Crystal; Symmetry; Case; Method; Average DOS within approximately ±0.4 eV of the Fermi level [states/eV per atom]
MoTe₄Ti; P2₁/m, no. 11; (001)-plane biaxial strain: +1.5%; SCAN; 0.390